Crystal	Symmetry	System	Theory	Remark	Result
dititanium carbide	Pbcn, #60	-	DFT (r2SCAN)	-	EPC constant λ 0.492; electron mean free path λ (300 K) 2.360 nm
TiMo2GaC2	P63/mmc, #194	-	PET-OMAD-S (machine-learned potential)	without LO-TO splitting	highest Γ-point phonon frequency 703 cm⁻¹
FrK2F3	P-3m1, #164	-1.2% axial strain in the [0001] direction	SG4	-	volume 22 Å^3/atom
HfNi5	Cmmm, #65	-	hybrid DFT (HSE06)	-	lowest zone-center optical phonon frequency (negative if imaginary) 123.4 cm⁻¹
CoMoF6	R-3, #148	-	hybrid DFT (HSE06)	not the ground state	lowest zone-center optical phonon frequency (negative if imaginary) 59.56 cm⁻¹
Ta3Nb3CN2	P3m1, #156	-	DFT (PBEsol)	-	theoretical energy band gap 0.0 eV
K2InH5	P4/mmm, #123	-	PBEsol+D3(BJ)	-	θ_D^el 294.0 K
FeRhCoSi	F-43m	-	hybrid DFT (HSE06)	doubtful: the cell is unstable against strain in DFT	bulk modulus 212 GPa
Pt2AlGaGe2	P-4m2, #115	-	DFT (r2SCAN)	-	average DOS within approximately ±0.4 eV of the Fermi level 0.287 states/eV per atom; PtAlGe–PtGaGe mixing energy (F-43m endmembers as reference) 0.081 meV atom⁻¹
Pd6Cu2AgZn3	P-1, #2	-	PET-MAD-S 1.6 (machine-learned potential)	-	bulk modulus 137 GPa
Li2HgSiS2Se2	C2, #5	-	PET-OMAD-S+D3(BJ) (machine-learned potential)	-	volume 21 Å^3/atom
Rb2Pd3Se4	Fmmm, #69	-	r²SCAN+D3(BJ)	-	hole effective mass (harmonic mean over directions) 0.951 m₀